Calculated properties

an AlZnCu₄(010) slab (space group C2/m, monoclinic) (thickness t = 7.0 Å) was studied in EV93 (remark: doubtful), where its density of states within about 0.2 eV of the Fermi level equals 0.370 states/eV per atom. Within HSE12s, the (110) surface of Co2Pt3 (space group I4/mmm) (3.8 Å film) is found to have a work function of 5.11 eV.